r²SCAN run on amorphous indium-zinc oxide (1:3 In:Zn), H atom (neighbours In at 1.84 Å (which has 3 O), In at 1.87 Å (4 O); nearest O at 2.58 and 2.62 Å) at an O vacancy holding two H (charge 0; as two H on metals; the missing O was bonded to 3 In and 1 Zn; nearest metals In at 1.7 Å, Zn at 2.3 Å, In at 2.4 Å, In at 2.7 Å and In at 3.6 Å) (remark: such values missed their lab check, which had only other elements; a learned potential made the glass) finished: NQCC C_Q for ²H = 0.068 MHz, EFG tensor asymmetry = 0.28
ωB97M-V//ωB97X-D3(BJ) run on gaseous GaMe3(py), name: trimethyl(pyridine)gallium finished: carbon 2p content of the orbital containing the added electron in the relaxed negative ion = 72 %, nitrogen 2p content of the orbital containing the added electron in the relaxed negative ion = 25 %, excess-electron orbital RMS radius (optimised anion) = 2.0 Å
HSE run on O vacancy in the interfacial region of orthorhombic HfO2(100) on amorphous SiO2, 3.3 Å into the amorphous SiO2 from interface 2, at a site bonded to 2 Si (remark: one site in one model; this method missed its lab check) finished: E(+2/0) − E_v, orthorhombic HfO2 = 1.53 eV, (+2/0) defect level below E_C of o-HfO2 = 4.51 eV, defect level (+2/0) above E_V of a-SiO2 = 2.00 eV, trap depth below the conduction band of amorphous SiO2, +2/0 transition = 5.47 eV
TASK on r²SCAN geometries run on Ti-doped InAs (F-43m, 5.6×10²⁰ cm⁻³, 3.12% of In sites substituted), periodic array of neutral dopants, at the undoped r2SCAN+rVV10 lattice, site symmetry -42m, no spin-orbit coupling (remark: not checked against measurements; another form is close in energy, and other methods may prefer it) finished: calculated average energy of the spin-majority Ti d gap state, referenced to the valence-band maximum = 0.58 eV, calculated bottom of the majority-spin titanium d band inside the band gap above the valence-band edge = 0.56 eV, calculated maximum energy of the majority-spin Ti d-derived gap states above the VBM = 0.63 eV, occupation of the in-gap Ti d level in the majority-spin channel = 100 %, Ti contribution to the Ti d level within the band gap, majority-spin channel = 79 %
GGA-PBEsol run on Ir solute at the Σ19 (116)/[1-10] symmetrical tilt grain boundary of bcc Mo, one solute atom per 0.61 nm² (remark: the same calculation in r2SCAN missed its lab check) finished: energy change on moving the solute from a substitutional site in bulk Mo to the most stable segregation site = -1.54 eV
LAK ΔSCF on r²SCAN geometries run on non-crystalline In–Ga–Zn oxide with [In]:[Ga]:[Zn] = 2:1:2, In atom (with a share of the trapped electrons; neighbours O at 2.16, 2.22 and 2.25 Å; H at 2.29 Å; nearest metal Zn at 2.95 Å; 1.82 Å from the defect) at an O vacancy holding one H (charge -1; as H on metal; the missing O was bonded to 3 In and 1 Zn; nearest metals In at 1.8 Å, In at 2.2 Å, Zn at 2.2 Å, In at 2.3 Å and Zn at 3.7 Å) (remark: not checked against measurements; a learned potential made the glass; it may ionize in a larger cell; metals trap two of the electrons, and in HSE06 such forms are almost never as stable as charge +1; without the cell's charged background, about 0.2 eV higher per unit of positive charge) finished: indium 3d core-level binding energy minus its mean value in the film without defects = -0.59 eV
r²SCAN on HSE06 geometries run on 4H-SiC in P6_3mc, pair made of a substitutional vanadium impurity at the Si site and a substitutional Cl impurity at the C site, 4H polytype, charge +1, spin 3/2, on the quasi-cubic site of C and the quasi-cubic site of Si, about Cs symmetry, nucleus: Cl with 3 Si at 2.24 to 2.55 Å and 1 V at 2.35 Å, part of the defect, 2.35 Å from the atom with the most spin finished: C_Q(³⁵Cl) = 15.1 MHz, spin density integrated over the atom's Voronoi cell = 0.064 electrons
r²SCAN run on amorphous indium-gallium oxide (1:5 In:Ga), O atom (bonded to 3 Ga; 2.66 Å from the defect) at interstitial H (charge -1; as H on metal; nearest metals Ga at 1.6 Å, Ga at 2.3 Å, Ga at 2.4 Å, Ga at 2.9 Å and In at 3.2 Å) (remark: not checked against measurements; a learned potential made the glass; usually not the lowest form at this charge; without the cell's charged background, about 0.2 eV higher per unit of positive charge; with the core hole its sign may differ) finished: initial-state O 1s binding energy relative to the average for oxygen in the defect-free film = 0.37 eV, O 1s binding energy shift in the initial-state approximation, relative to the same atom without the defect = 0.39 eV
RPBE on rescaled rev-vdW-DF2 geometries run on Ir_Si in Mo3Si(110) (Si-terminated, top-plane site) (remark: the same calculation in rev-vdW-DF2 missed its lab check on pure metals) finished: substitution energy of Ir for Si relative to bulk Ir and bulk Si = 1.71 eV, seg. energy (ref. like site at depth 3.2 Å, negative favors this site) = 0.73 eV
r²SCAN run on GaN in P63mc, Cr on Ga's site at the threading edge (a-type) dislocation, Burgers vector 1/3⟨11-20⟩, line along [0001], glide plane (1-100), core structure: 8 ring, one defect per 10.4 Å of line finished: d_min(Cr–X) in bulk, X = any neighboring atom, charge state +1 = 1.88 Å, Lowdin charge of Cr, bulk defect in charge state +1 = 1.35 e, Hirshfeld μ(Cr), bulk site, charge state +1 = 1.85 Bohr magnetons
HSE run on interstitial-type O defect near the boundary of non-crystalline Al2O3 on non-crystalline InGaZnO4, 5.0 Å into the amorphous Al2O3 from interface 2, bonded to 1 O at charge +2, bonded to 3 Al at charge -2 (remark: one site in one model) finished: total spin moment in charge state 0 = 0.00 Bohr magnetons, shortest bond length of the O atom, to O, charge state 0 = 1.437 Å, IAO partial charge on O (charge state 0) = -0.43 e
r²SCAN+rVV10 on rev-vdW-DF2 geometries run on Si(110), with one H on each top Si atom, ordered monolayer of the alkyne C12H5F17 (Si-H* + R-C≡CH → Si-CH=CHR*, R = 1H,1H,2H,2H-perfluorodecyl) (remark: this kind of calculation missed its lab check) finished: surface density that minimises the energy per molecule, of the two values 2.39 and 3.19 = 3.19 molecules/nm²
r²SCAN ΔSCF on r²SCAN+rVV10 geometries run on amorphous Si2N2O with 1.7 NH2, 3.4 OH and 3.4 NH per nm², Hf atom (bonded to 4 I, and to O of the surface) of intact adsorbed HfI4, coverage 0.85 per nm² (remark: its lab check passed, but had no case like this; one small patch, and a learned potential made the glass; the surface is metastable, as it has a lower form; its calibration, in a metal, may not carry over; a bond of the surface opens; less sure for a transition metal in a compound) finished: binding energy E_b of the hafnium 4f7/2 level with respect to the vacuum level of the surface without adsorbates (calibrated to one measured line) = 21.08 eV
r²SCAN run on wurtzite GaN co-doped with Zn (16.7% of cation sites) and Sn (16.7% of cation sites), stress-free, one quasi-random Ga32Zn8Sn8N48 cell, uniform polarization reversal through the layered hexagonal structure (remark: the same calculation in r2SCAN+rVV10 missed its lab check; real films switch at far lower fields) finished: forward intrinsic coercive field (maximum-slope estimate from the switching path) = 31.9 MV/cm, theoretical intrinsic coercivity from the steepest slope of the polarization-reversal path, backward = 31.8 MV/cm
HSE run on bixbyite In2O3 in Ia-3, Sn-Mg pair (SnIn–MgIn), in its lowest form at each charge (remark: the supercell may bias an open shell's anisotropy; not checked against measurements) finished: lowest principal value of the defect elastic dipole, q = +1, Fermi energy at the valence-band maximum (expansion positive) = -9.5 eV, intermediate principal value of the force dipole tensor (elastic dipole, positive for dilation of the crystal) in the +1 charge state, E_F at the valence band top = -5.9 eV, largest principal elastic dipole component, q = +1, Fermi level referenced to and set at the VBM (positive sign for lattice dilation) = -3.2 eV
r²SCAN run on alpha-quartz GeO2, H-vacancy pair (H_i–V_O), charge -1, C2 symmetry, atom: the defect's H, with 1 O as neighbours (remark: the structure may be metastable in r2SCAN) finished: maximum eigenvalue of the atom's 3×3 on-site Hessian block (all other atoms frozen) = 47.4 eV/Å², on-site force constant along the intermediate principal axis (all other atoms fixed) = 4.20 eV/Å², smallest eigenvalue of the on-site force-constant matrix with all other atoms held fixed = 0.60 eV/Å², harmonic zero-point energy difference (H minus D) = 89 meV